Formula  Space group  Method  θ_D^el [K]
RbBrCl2  R-3m  vdW-DF2  148.8
Zr2TiNiSi4  Pm  PBEsol  354.1
YAuZnIn  F-43m  PBEsol  211.0
PtPd2Cd  P4/mmm  HSE06  233.9
MgRuGa  I4mm  r2SCAN  399.1
CaAuCu  Imm2  PBEsol  221.2
CaMgYWO6  Cm  PBEsol  486.4
Ru2NiCu  R-3m  PBEsol  464.8